Computed values

ZnO, pair made of a Na substitutional on Zn and an Ag substitutional on Zn, charge -1, spin 1/2, about Cs symmetry, nucleus: Zn with 4 O at 1.92 to 1.97 Å, 3.27 Å from the atom with the most spin, mean of 2 alike
functional: PBEsol on HSE06 geometries
remark: sensitive to the k-mesh; the isotropic part lacks core polarization
a$_{iso}$(⁶⁷Zn): -6.31 MHz
⁶⁷Zn dipolar hyperfine coupling T (A∥ = a$_{iso}$ + 2T): -1.00 MHz